Computed values

According to r²SCAN, a Zn atom (bonded to 3 O; 3.03 Å from the defect) at an O vacancy holding one H (charge +1; as H on metal; the missing O was bonded to 3 In; nearest metals In at 2.2 Å, In at 2.2 Å, In at 3.0 Å, Zn at 3.2 Å and In at 3.7 Å) in underdense amorphous InGaZnO4 of density 4.75 g/cm³ (remark: not checked against measurements; a learned potential made the glass; without the cell's charged background, about 0.2 eV higher per unit of positive charge; with the core hole its sign may differ) has an initial-state Zn 1s binding-energy shift (relative to its element's mean in the defect-free film) of 0.78 eV and an initial-state Zn 1s binding-energy shift (relative to the same atom without the defect) of 0.21 eV.
At the r²SCAN level, a Zn atom (bonded to 4 O; 3.76 Å from the defect) at interstitial H (charge +1; as a hydroxyl; nearest metals Zn at 2.4 Å, Zn at 2.4 Å, Zn at 2.4 Å, In at 2.5 Å and In at 2.7 Å) in amorphous In-Zn oxide (In:Zn = 1:3) (remark: not checked against measurements; a learned potential made the glass; without the cell's charged background, about 0.2 eV higher per unit of positive charge; with the core hole its sign may differ) shows an initial-state Zn 1s binding-energy shift (relative to its element's mean in the defect-free film) of 0.36 eV and an initial-state Zn 1s binding-energy shift (relative to the same atom without the defect) of 0.05 eV.
At the r²SCAN level, a Zn atom (bonded to 4 O; 3.14 Å from the defect) at an O vacancy (charge +2; the missing O was bonded to 2 Ga and 2 Zn; nearest metals Zn at 2.4 Å, Ga at 2.4 Å, Zn at 2.5 Å, Ga at 3.0 Å and Zn at 3.1 Å) in amorphous In-Ga-Zn oxide (In:Ga:Zn = 1:3:6) (remark: not checked against measurements; a learned potential made the glass; without the cell's charged background, about 0.2 eV higher per unit of positive charge; with the core hole its sign may differ) shows an initial-state Zn 1s binding-energy shift (relative to its element's mean in the defect-free film) of 0.22 eV and an initial-state Zn 1s binding-energy shift (relative to the same atom without the defect) of 0.25 eV.
According to r²SCAN, a Zn atom (bonded to 4 O and 1 H; to 4 O without the defect; 1.70 Å from the defect) at interstitial H (charge -1; as H on metal; nearest metals Zn at 1.6 Å, Zn at 1.7 Å, Zn at 2.9 Å, Ga at 3.0 Å and Zn at 3.2 Å) in amorphous gallium zinc oxide with an atomic Ga:Zn ratio of 1:2 (remark: not checked against measurements; a learned potential made the glass; usually not the lowest form at this charge; without the cell's charged background, about 0.2 eV higher per unit of positive charge; with the core hole its sign may differ) has an initial-state Zn 1s binding-energy shift (relative to its element's mean in the defect-free film) of 0.33 eV and an initial-state Zn 1s binding-energy shift (relative to the same atom without the defect) of 0.12 eV.
According to r²SCAN, a Zn atom (bonded to 4 O; 2.66 Å from the defect) at interstitial H (charge -1; as a hydroxyl; nearest metals Zn at 2.2 Å, Ga at 2.3 Å, Zn at 2.5 Å, Zn at 2.6 Å and Zn at 2.7 Å) in amorphous gallium zinc oxide with an atomic Ga:Zn ratio of 1:5 (remark: not checked against measurements; a learned potential made the glass; metals trap two of the electrons, and in HSE06 such forms are almost never as stable as charge +1; includes a lasting rearrangement of the glass; without the cell's charged background, about 0.2 eV higher per unit of positive charge; with the core hole its sign may differ) has an initial-state Zn 1s binding-energy shift (relative to its element's mean in the defect-free film) of -0.19 eV and an initial-state Zn 1s binding-energy shift (relative to the same atom without the defect) of -0.21 eV.
According to r²SCAN, a Zn atom (bonded to 5 O; 3.56 Å from the defect) at an O vacancy holding one H (charge -1; as H on metal; the missing O was bonded to 4 Zn; nearest metals Zn at 1.8 Å, Zn at 1.9 Å, Zn at 2.4 Å, Zn at 2.6 Å and Zn at 3.2 Å) in amorphous indium zinc oxide with an atomic In:Zn ratio of 1:5 (remark: not checked against measurements; a learned potential made the glass; it may ionize in a larger cell; metals trap two of the electrons, and in HSE06 such forms are almost never as stable as charge +1; without the cell's charged background, about 0.2 eV higher per unit of positive charge; with the core hole its sign may differ) has an initial-state Zn 1s binding-energy shift (relative to its element's mean in the defect-free film) of -0.40 eV and an initial-state Zn 1s binding-energy shift (relative to the same atom without the defect) of -0.11 eV.
According to r²SCAN, a Zn atom (bonded to 4 O; 3.42 Å from the defect) at an O vacancy (charge 0; the missing O was bonded to 2 Ga and 1 Zn; nearest metals Ga at 1.4 Å, Ga at 1.4 Å, Zn at 2.1 Å, In at 3.1 Å and Zn at 3.2 Å) in non-crystalline In–Ga–Zn oxide with [In]:[Ga]:[Zn] = 1:1:2 (remark: not checked against measurements; a learned potential made the glass; with the core hole its sign may differ) has an initial-state Zn 1s binding-energy shift (relative to its element's mean in the defect-free film) of -0.04 eV and an initial-state Zn 1s binding-energy shift (relative to the same atom without the defect) of -0.02 eV.